Computed values

At the PBEsol on HSE06 geometries level, Al on Si's site next to Al on Si's site in ZrSiO4 (space group I41/amd) (charge -1, spin 1/2, about Cs symmetry, nucleus: Si with 4 O at 1.62 to 1.63 Å, 3.55 Å from the atom with the most spin, mean of 2 alike) (remark: this charge is never the stable one) shows a net spin on the atom (in its Voronoi cell) of -0.001 electrons.